Formula; Space group; Method; Remark; Result
Ta3NbNi2; Amm2; DFT-PBEsol; -; bulk modulus K 212 GPa
Y2ScAu3O6; C2/m; DFT-PBEsol; without LO-TO splitting; highest-frequency Γ mode without LO–TO splitting 661 1/cm